First-principles data

Within r2SCAN+rVV10, a surface Si atom (bonded to Si and 2 Ge, and to N of the adsorbate; 0.5 Å below the adsorbate-free surface's top heavy atom) beside reacted Sn(NMe2)4 (split into C6H18N3Sn (on Ge and Si) and C2H6N (on Si)) on Si0.5Ge0.5(100)-p(2×2) (clean, asymmetric-dimer model) (surface coverage 0.82 nm⁻²) (remark: one random arrangement of the alloy; other products may be lower) is found to have a r(Si-Si) of 2.36 angstrom, a minimum Si–Ge bond length of 2.44 angstrom, a longest Si-Ge bond distance of 2.51 angstrom and a Si–N bond length to the adsorbate of 1.88 angstrom.